Task: estimate the PBEsol result for rhombohedral RbTlI2 (R-3m, No. 166) (remark: doubtful: it relaxed to a cell whose proportions differ from the given one's by over 8%).
Answer: m_e* 0.40 m₀

Q: What does r2SCAN give for the neutral As vacancy (V_As) (site 5 of 7) in trigonal ordered GaAs0.875Sb0.125 (P3m1, No. 156) (48 atoms per supercell)?
A: The computed energy separation between the highest filled and lowest empty states is 0.000 eV.

Q: What does HSE06 give for CsRb3Br4F4 (Amm2)?
A: The computed electronic band gap is 3.73 eV.

Q: What does LDA give for the neutral Te vacancy (V_Te) (next to 1 Hg and 3 Mg) in trigonal ordered Mg0.25Cd0.5Hg0.25Te (P3m1, No. 156) (32-atom supercell, referenced to the pure elements) (remark: doubtful: it includes the strain energy of another functional's geometry)?
A: The E_f is 2.57 eV.